Calculated properties

According to HSE06 (relaxed in HSE06), F_O in a-InGaZnO₄ (remark: a learned potential made the glass; not checked against measurements; some sites trap no further electrons; some of its traps are shallow in r2SCAN, and may ionise in a larger cell) has a standard deviation among sites of the thermodynamic charge transition level (+1/-1) of 0.38 eV.